{"formula": "ScZrRuCo", "sg": "P4mm", "case": "-2.4% biaxial strain in the (100) plane", "xc": "PET-OMat-S (machine-learned potential)", "energy relative to the unstrained cell [meV/atom]": 17.12, "mean in-plane stress, positive in tension [GPa]": -7.123}
{"formula": "CuAgZnGeS4", "sg": "#82", "case": "applied [110]–[001] shear of +3.38%", "xc": "r²SCAN", "lowest optical phonon at the zone centre (negative if imaginary) [cm⁻¹]": 57.53}